{"compound": "dissociative ionization of gas-phase MnH(CO) by electron impact to give Mn(CO)⁺ + H + 2e⁻", "method": "r2SCAN-D4//ωB97X-D3(BJ)", "remark": "not checked against measurements", "0 K thermochemical threshold energy [eV]": 9.56}
{"compound": "EtSH adsorbed on β-Si3N4(0001) with 6.0 NH2 and 6.0 NH per nm²", "system": "coverage 0.67 × 10¹⁴ cm⁻², molecular state", "method": "RPA+rSE@PBEsol//r2SCAN+rVV10", "remark": "not checked against measurements", "adsorption energy, defined as E(adsorbate/surface) − E(surface) − E(free adsorbate) [eV]": -0.39}
{"compound": "GeBr4 on unpassivated, bare Cu(111)", "system": "coverage 1.14 per nm², reacted: split into GeBr2 (on Cu) and 2 × Br (on Cu), 2 Br-Ge bonds opened", "method": "rev-vdW-DF2", "remark": "the same calculation in r2SCAN+rVV10 missed its lab check", "energy change on reactive adsorption of the gas-phase molecule (negative if exothermic) [eV]": -3.47}
{"compound": "amorphous InGaZnO4", "system": "Ga atom (bonded to 4 O; 3.02 Å from the defect) at an O vacancy holding one H (charge -1; as H on metal; the missing O was bonded to 1 Ga and 2 Zn; nearest metals Zn at 1.9 Å, Ga at 2.0 Å, Zn at 2.1 Å, Ga at 2.6 Å and Zn at 2.9 Å)", "method": "LAK on r2SCAN geometries", "remark": "such values missed their lab check; a learned potential made the glass; metals trap two of the electrons, and in HSE06 such forms are almost never as stable as charge +1; includes a lasting rearrangement of the glass", "C_Q (e²qQ/h) of ⁷¹Ga [MHz]": -17.0}
{"compound": "(001)Si/Al2O3 structure", "system": "Si atom (bonded to 1 O at 1.68 Å and 3 Si at 2.37 to 2.46 Å; 1.4 Å from the defect's centre; 0.5 Å into the Si from the interface) at an O vacancy (charge 0; 0.2 Å into the amorphous Al2O3 from the interface) in a stack", "method": "PBEsol ΔSCF on HSE06 geometries", "remark": "atoms' shifts narrowly missed their lab check; one small model of the interface; includes a wider rearrangement of the stack; the frozen core made Si's shifts 12% too large in test molecules", "Si 2p CLS vs. the same atom with the defect absent [eV]": -1.23, "Si 2p initial-state shift referenced to the same atom without the defect [eV]": -0.99, "final-state contribution to the Si 2p core-level shift relative to the same atom without the defect [eV]": -0.24}
{"compound": "La-doped, O-deficient Pca2_1 ZrO2 with La on 6.25% of cation sites and O vacancies on 1.56% (charge-compensating) plus 1.56% (uncompensated) of the O sites", "system": "σ = 0, Zr30La2O62 SQS (one configuration), homogeneous P reversal through P4_2/nmc", "method": "DFT (PBEsol)", "remark": "not checked against measurements; an electronic state is unsure", "energy of the switched state relative to the initial state, with the dopant sites unchanged [meV per formula unit]": 40.9}
{"compound": "transfer of one hydrogen atom from a ligand of adsorbed Ir(acac)3 onto the Ir(211) surface to leave adsorbed Ir(CH3C(O)CC(CH3)O)(acac)2", "system": "acac: acetylacetonate", "method": "RPBE//rev-vdW-DF2", "barrier height from the adsorbed reactant to the transition state [eV]": 1.73, "E_TS relative to the gas-phase reactant [eV]": 1.39}
{"compound": "clean Rh(111) surface", "system": "surface Rh atom (bonded to 9 Rh, and to O and C of the adsorbate; level with the adsorbate-free surface's top heavy atom; one of 2 alike) beside intact adsorbed dicobalt hexacarbonyl tert-butylacetylene, surface concentration Γ = 1.01 nm⁻²", "method": "PBEsol ΔSCF on r2SCAN+rVV10 geometries", "remark": "its lab check passed, but had no case like this; at best metastable, as a reacted form is lower", "BE(Rh 3d5/2) relative to the Fermi edge with single-line experimental calibration [eV]": 306.99, "binding energy offset of the rhodium 3d5/2 photoemission peak from the substrate's own peak [eV]": -0.23}
{"compound": "free-standing (110) slab of monoclinic (P21/c) HfO2 with 8 cation layers", "system": "NH3 adsorbed on both faces, 3 per 38 Å² on each", "method": "LDA on r2SCAN+rVV10 geometries", "remark": "not checked against measurements", "surface energy (mean of both faces, relative to the crystal and free NH3 at 0 K) [J m-2]": 0.01, "excess energy over the bulk monoclinic (P21/c) polymorph and free NH3 molecules at 0 K [meV per cation]": 3.5, "energy of adsorption on the initially bare film, per NH3 (negative when energetically favoured) [eV]": -1.345}
{"compound": "methylated amorphous SiO2 (a model of SiOCH), with 2.8 Si-CH3 and 1.4 OH per nm²", "system": "(1-ethyl-1,4-cyclohexadiene)(ethylbenzene)ruthenium adsorbed on a full inhibitor layer of bis(dimethylamino)dimethylsilane (bound by SiMe2(NMe2)2 + H* → SiC4H12N* + C2H7N; 0.7 per nm²), 1.45 nm² cell", "method": "transition-state theory on HSE06-D3(BJ)//r2SCAN+rVV10", "remark": "not checked against measurements; one patch of a glass that a learned potential made; the slab may have a lower form; with estimated vibrations", "decadic logarithm of the molecular desorption rate constant in s⁻¹ at 150 °C": 10.9, "decadic logarithm of the molecular desorption rate constant in s⁻¹ at 250 °C": 12.5}
{"compound": "(100) face of β-ZrF4", "system": "top Zr atom (originally bonded to 6 F) carrying 1 CH3CN, 1.54 nm² surface cell", "method": "r2SCAN+rVV10", "Zr Bader charge [e]": 2.89, "total Bader charge of the ligands [e]": 0.11, "outward movement of the Zr atom [Å]": 0.01, "minimum Zr-surface bond length [Å]": 2.07, "CN of Zr to the surface (remaining bonds, excluding ligands)": 5}
{"compound": "V_O–N complex near the a-HfO2/a-InGaZn4O7 interface", "system": "2.7 Å deep in a-InGaZn4O7, measured from interface 1", "method": "DFT (r2SCAN)", "remark": "one site in one model; not checked against measurements", "binding energy E_b referenced to an isolated N atom, positive for a bound state, with the defect charge unchanged at +1 [eV]": 3.55, "binding energy E_b referenced to an isolated N atom, positive for a bound state, with the defect charge unchanged at 0 [eV]": 4.34}
{"compound": "zincblende Si0.5Ge0.5", "space_group": "F-43m", "system": "Hg atom occupying a Si lattice site, ordered compound, not a random alloy, M_tot(q = +1) = 3 μB, M_tot(q = 0) = 2 μB", "method": "hybrid DFT (HSE06)", "remark": "the spin is unsure; such energies were too low in their lab check", "vertical luminescence energy for conduction-band electron capture, initial defect charge +1 [eV]": 0.95, "E_abs for hole photoemission to the valence band from q = +1 (vertical) [eV]": 0.14}
{"compound": "2H-molybdenum disulfide", "space_group": "P6_3/mmc", "system": "Re atom occupying a Mo lattice site", "method": "r2SCAN+rVV10", "remark": "the spin is unsure", "number of unpaired electrons in the +1 charge state": 0.0, "number of unpaired electrons in the 0 charge state": 1, "number of unpaired electrons in the -1 charge state": 0.0, "μ_Re in the PAW sphere at defect charge state q = 0 [μ_B]": 0.47}
{"compound": "bare Mo(110)", "system": "bis(ethylcyclopentadienyl)ruthenium adsorbed on a full inhibitor layer of ethanol (bound by EtOH → C2H5O* + ½ H2; 5.9 per nm²), less one molecule per cell,, 1.54 nm² cell", "method": "optB88-vdW//r2SCAN+rVV10", "remark": "not checked against measurements; the reference layer relaxed to a lower form", "energy change on adsorption of the intact molecule (negative if bound) [eV]": -0.81}
{"compound": "dissociative ionization of gaseous TiO by electron impact to give Ti + O⁺ + 2 e⁻", "method": "B2GP-PLYP-D3(BJ)//ωB97X-D3(BJ)", "remark": "not checked against measurements; a ground state's spin is unsure", "0 K thermochemical threshold energy [eV]": 20.50}
{"compound": "amorphous In-Ga-Zn oxide (In:Ga:Zn = 1:3:6)", "system": "O atom (neighbours Ga at 1.92 Å (which has 4 O), Zn at 1.99 Å (4 O), Zn at 2.01 Å (4 O), Zn at 2.07 Å (4 O); 2.55 Å from the defect) at an O vacancy (charge +2; the missing O was bonded to 4 Zn; nearest metals Zn at 2.2 Å, Zn at 2.3 Å, Zn at 2.5 Å, Zn at 2.6 Å and Zn at 2.7 Å)", "method": "LAK on r2SCAN geometries", "remark": "such values missed their lab check; a learned potential made the glass", "C_Q(¹⁷O) [MHz]": 2.70, "EFG tensor asymmetry": 0.43}
{"compound": "Al2O3 (amorphous, 7.2 surface F per nm²)", "system": "Cl atom (bonded to Ti; Cl-Ti 2.17 Å) of intact adsorbed TiCl4, surface concentration Γ = 0.90 nm⁻²", "method": "r2SCAN+rVV10", "remark": "one small patch, and a learned potential made the glass; the surface is metastable, as it has a lower form; partly dissociated, with a bond stretched by over 18%; a bond of the surface opens", "height relative to the topmost heavy atom of the surface before adsorption [Å]": 2.3}
{"compound": "gas-phase DEA reaction e⁻ + PtO → Pt⁻ + O", "method": "PBE0-D3(BJ)//ωB97X-D3(BJ)", "remark": "not checked against measurements; includes a large, rough spin-orbit shift", "0 K thermochemical threshold energy [eV]": 2.02}
{"compound": "gaseous SbH2(SMe)", "system": "name: dihydrido(methanethiolato)antimony", "method": "binary-encounter-Bethe (BEB) theory on Hartree-Fock orbitals with an ωB97M-V threshold", "remark": "not checked against measurements", "electron-impact ionisation rate coefficient for Maxwellian electrons at kT = 2 eV [m³/s]": 6.3e-16, "electron-impact ionisation rate coefficient for Maxwellian electrons at kT = 3 eV [m³/s]": 4.3e-15, "electron-impact ionisation rate coefficient for Maxwellian electrons at kT = 5 eV [m³/s]": 2.3e-14, "electron-impact ionisation rate coefficient for Maxwellian electrons at kT = 10 eV [m³/s]": 1e-13}
{"compound": "an adatom of K on free-standing monolayer 2H-MoTe2", "method": "rev-vdW-DF2", "remark": "depends on the cell's size; a carrier spreads over the cell; not checked against measurements", "binding energy of the free neutral atom to the sheet (positive if bound) [eV]": 1.33}
{"compound": "pristine RuAl(110)", "system": "surface Ru atom (bonded to 6 Al and 4 Ru, and to Cl and Ga of the adsorbate; 0.2 Å above the adsorbate-free surface's top heavy atom) beside reacted GaCl3 (split into ClGa (on Ru) and 2 × Cl (on Al and Ru)), surface concentration Γ = 1.00 nm⁻²", "method": "RPBE ΔSCF on r2SCAN+rVV10 geometries", "remark": "its lab check passed, but had no case like this; its calibration, in a metal, may not carry over; other products may be lower", "BE(Ru 3d5/2) relative to the Fermi edge with single-line experimental calibration [eV]": 278.82}
{"compound": "MoO(NH3)(OH)/β-Mo2N(001) (mixed Mo/N termination)", "method": "RPBE//rev-vdW-DF2", "remark": "the same calculation in rev-vdW-DF2 missed its lab check", "formation energy relative to Mo(s), NH3(g), H2O(g) and H2(g) [eV]": -1.80}
{"compound": "4H-silicon carbide", "system": "Au atom occupying a Si lattice site, Wyckoff 2b site, 4-fold coordinated by C, mean neighbour distance 1.89 Å", "method": "DFT (r2SCAN)", "d_min(Au–C), q = +2 [Å]": 2.09, "displacement of Au from the lattice site in charge state +2 [Å]": 0.02, "d_min(Au–C), q = +1 [Å]": 2.10, "displacement of Au from the lattice site in charge state +1 [Å]": 0.02, "d_min(Au–C), q = 0 [Å]": 2.13, "displacement of Au from the lattice site in charge state 0 [Å]": 0.01}
{"compound": "clean W(110) surface", "system": "reaction OctSH → C8H17S* + H* (OctSH = 1-octanethiol), 1.48 nm² supercell", "method": "r2SCAN+rVV10", "remark": "this method missed its lab check on barriers; crowded by its periodic images", "energy barrier with respect to the adsorbed state [eV]": 0.36, "transition-state energy relative to the separated reactants [eV]": -2.25}
{"compound": "aqueous cleavage of the Sn-O bond of Sn(OH)3-OZn(OH)(H2O)2 (a cluster model of an oxide of In, Ga, Zn or Sn, such as IGZO or ITO) by H2O2 (keeping its O-O bond)", "system": "pathway other than the lowest located, new ligand first coordinates at the metal center, 3 additional waters treated explicitly, 1 molar etchant", "method": "PBE0-D3(BJ)/SMD//B3LYP-D4", "remark": "this method missed its lab check; the metal has fewer neighbors than in many solids, so may react far more easily than its film; the metal may hold too few waters; ωB97M-V's barriers on metals are below measured ones; forms with a further bridge, which can be much lower, were left out", "effective activation Gibbs energy at 25 °C (maximum rise above the lowest preceding minimum, reactants included) [kJ mol⁻¹]": 40.7}
{"compound": "a-InGaZnO (In:Ga:Zn = 1:2:1)", "system": "O atom (bonded to 2 Ga and 1 Zn; 2.92 Å from the defect) at an O vacancy holding two H (charge +2; as one H on metal and a hydroxyl; the missing O was bonded to 1 Ga and 3 Zn; nearest metals Zn at 1.8 Å, Zn at 1.9 Å, Zn at 2.1 Å, Ga at 2.4 Å and In at 3.4 Å)", "method": "DFT (r2SCAN)", "remark": "such values missed their lab check; a learned potential made the glass", "C_Q(¹⁷O) [MHz]": 4.95, "EFG tensor asymmetry": 0.18}
{"compound": "WO2Cl2/t-WSi2(112) (Si-terminated)", "method": "RPBE//rev-vdW-DF2", "remark": "the same calculation in rev-vdW-DF2 missed its lab check", "energy of adsorption (negative = exothermic) [eV]": -1.45, "formation energy relative to W(s), HCl(g), H2O(g) and H2(g) [eV]": -2.44}
{"compound": "indium gallium oxide (amorphous, 3 In per 1 Ga)", "system": "O atom (neighbours Ga at 1.84 Å (which has 4 O), In at 2.11 Å (5 O), In at 2.21 Å (6 O); 2.57 Å from the defect) at an O vacancy (charge 0; the missing O was bonded to 2 In and 2 Ga; nearest metals Ga at 1.8 Å, In at 1.9 Å, Ga at 2.2 Å, In at 2.7 Å and Ga at 3.3 Å)", "method": "LAK ΔSCF on r2SCAN geometries", "remark": "not checked against measurements; a learned potential made the glass; it may ionize in a larger cell", "O 1s binding energy relative to the average for oxygen in the defect-free film [eV]": 0.13}
{"compound": "pseudomorphic W on Rh(100)", "method": "DFT (PBEsol)", "remark": "the same calculation in r2SCAN+rVV10 missed its lab check on wetting", "energy cost per film atom of growing monolayer 1 from strain-free bulk metal (negative when wetting is favoured) [eV]": 0.48, "energy change per atom on transferring metal from its unstrained bulk to monolayer 2 [eV]": 0.06, "energy change per atom on transferring metal from its unstrained bulk to monolayer 3 [eV]": 0.48, "surface energy change Δγ at 1 ML, with the film metal referenced to its bulk [J m-2]": 1.09, "average energy per atom to desorb the whole first monolayer as free atoms [eV]": 8.66, "burial energy per atom of the first monolayer, below the substrate's top layer [eV]": -1.16}
{"compound": "Au (gold)", "system": "Co substitutional", "method": "RPBE", "remark": "the same calculation in PBEsol missed its lab check", "Ω_rel [Å3]": -4.9, "strain derivative of the formation energy under tensile biaxial strain in the (111) plane [meV/%]": 21, "strain coefficient of the formation energy for uniaxial stress along [100], tension positive [meV/%]": 3}
{"compound": "Si(100)-(2×1), with one Cl on each dimer atom", "system": "reaction Cl* + SiH3Cl → H* + SiH2Cl2, 1.18 nm² cell, gas at 10 Pa", "method": "transition-state theory on ωB97M-V//r2SCAN+rVV10", "remark": "r2SCAN+rVV10 missed its lab check on sticking probabilities", "log10 of net reaction events per site per second at 150 °C, disregarding competing reactions": -15.7, "log10 of net reaction events per site per second at 250 °C, disregarding competing reactions": -12.6, "log10 of net reaction events per site per second at 350 °C, disregarding competing reactions": -10.5, "log10 of net reaction events per site per second at 450 °C, disregarding competing reactions": -8.9}